Simulation summary

low-density a-InGaZnO4 (ρ = 5.24 g/cm³), O atom (bonded to 4 In; to 3 In without the defect; 3.48 Å from the defect) at an O vacancy (charge 0; the missing O was bonded to 2 In and 1 Ga; nearest metals In at 1.7 Å, In at 1.8 Å, Ga at 2.2 Å, Ga at 2.9 Å and In at 3.4 Å) / HSE06 on r²SCAN geometries (remark: such values missed their lab check; a learned potential made the glass) / quadrupole coupling C_Q of ¹⁷O: 2.43 MHz
amorphous In-Ga-Zn oxide (In:Ga:Zn = 1:3:2), O atom (bonded to 2 Ga and 1 Zn; 3.35 Å from the defect) at an O vacancy holding two H (charge +2; as one H on metal and a hydroxyl; the missing O was bonded to 1 Ga and 3 Zn; nearest metals Ga at 1.7 Å, Zn at 2.1 Å, Zn at 2.2 Å, Zn at 2.7 Å and Ga at 3.0 Å) / r²SCAN (remark: such values missed their lab check; a learned potential made the glass; includes a lasting rearrangement of the glass) / quadrupole coupling C_Q of ¹⁷O: 5.32 MHz / field-gradient asymmetry η: 0.42
amorphous In-Ga-Zn-O (In:Ga:Zn = 5:1:6), O atom (bonded to 3 In and 1 Ga; 3.23 Å from the defect) at an O vacancy holding one H (charge +1; as H on metal; the missing O was bonded to 2 In and 2 Zn; nearest metals Zn at 2.0 Å, In at 2.2 Å, Zn at 2.2 Å, In at 2.3 Å and Ga at 3.7 Å) / r²SCAN (remark: such values missed their lab check; a learned potential made the glass) / quadrupole coupling C_Q of ¹⁷O: 2.82 MHz / field-gradient asymmetry η: 0.22
amorphous In-Ga-Zn oxide (In:Ga:Zn = 1:2:1), O atom (bonded to 2 Ga and 1 Zn; 2.77 Å from the defect) (the higher in coupling of 2 such) at an O vacancy holding one H (charge -1; as H on metal; the missing O was bonded to 1 In, 1 Ga and 1 Zn; nearest metals Ga at 1.7 Å, In at 2.1 Å, Zn at 2.5 Å, Ga at 2.9 Å and Ga at 3.1 Å) / LAK on r²SCAN geometries (remark: such values missed their lab check; a learned potential made the glass; it may ionize in a larger cell; metals trap two of the electrons, and in HSE06 such forms are almost never as stable as charge +1) / quadrupole coupling C_Q of ¹⁷O: 3.53 MHz
amorphous In-Ga-Zn-O (In:Ga:Zn = 2:1:2), O atom (of a hydroxyl; neighbours Zn at 1.96 Å (which has 3 O), Ga at 1.96 Å (5 O), Zn at 2.24 Å (5 O); H at 1.004 Å; 1.0 Å from the defect) at interstitial H (charge -1; as a hydroxyl; nearest metals Ga at 2.4 Å, Zn at 2.4 Å, Zn at 2.6 Å, Zn at 2.7 Å and Zn at 2.9 Å) / r²SCAN (remark: such values missed their lab check; a learned potential made the glass; metals trap two of the electrons, and in HSE06 such forms are almost never as stable as charge +1; includes a lasting rearrangement of the glass; the sign means little, as η is near 1) / quadrupole coupling C_Q of ¹⁷O: -4.39 MHz / field-gradient asymmetry η: 0.98
amorphous In-Ga-Zn oxide (In:Ga:Zn = 3:1:2), O atom (bonded to 1 In, 1 Ga and 1 Zn; 2.58 Å from the defect) at an O vacancy holding one H (charge +1; as H on metal; the missing O was bonded to 3 In and 1 Ga; nearest metals In at 2.0 Å, In at 2.2 Å, In at 2.3 Å, Ga at 2.8 Å and Zn at 3.2 Å) / LAK on r²SCAN geometries (remark: such values missed their lab check; a learned potential made the glass) / quadrupole coupling C_Q of ¹⁷O: 4.26 MHz
amorphous In-Ga-Zn-O (In:Ga:Zn = 4:2:3), O atom (bonded to 1 In and 2 Ga; 3.76 Å from the defect) at interstitial H (charge -1; as H on metal; nearest metals Zn at 1.8 Å, In at 1.9 Å, Zn at 3.0 Å, Zn at 3.1 Å and In at 3.2 Å) / HSE06 on r²SCAN geometries (remark: such values missed their lab check; a learned potential made the glass; usually not the lowest form at this charge) / quadrupole coupling C_Q of ¹⁷O: 5.65 MHz
amorphous Ga2O3, O atom (bonded to 3 Ga; 3.08 Å from the defect) (the 2nd highest in coupling of 3 such) at an O vacancy (charge 0; the missing O was bonded to 3 Ga; nearest metals Ga at 1.3 Å, Ga at 1.8 Å, Ga at 1.9 Å, Ga at 3.2 Å and Ga at 3.4 Å) / LAK on r²SCAN geometries (remark: such values missed their lab check; a learned potential made the glass; includes a lasting rearrangement of the glass) / quadrupole coupling C_Q of ¹⁷O: 5.53 MHz
amorphous Ga-Zn-O with Ga:Zn = 5:1, O atom (bonded to 3 Ga at 1.86 to 2.07 Å), sample 1, generated by quenching, no defect introduced / r²SCAN with semicore states (remark: such values missed their lab check; a learned potential made the glass) / quadrupole coupling C_Q of ¹⁷O: -4.69 MHz
amorphous In2O3, O atom (bonded to 3 In at 2.04 to 2.06 Å), sample 2, generated by quenching, no defect introduced / HSE06 on r²SCAN geometries (remark: such values missed their lab check; a learned potential made the glass) / quadrupole coupling C_Q of ¹⁷O: 5.77 MHz